Simulation summary

vdW-DF-cx run on triclinic C6H22Br4N2Sn in P-1, pressure: 3 GPa finished: harmonic average of the effective mass of holes over crystal directions = 2.186 mₑ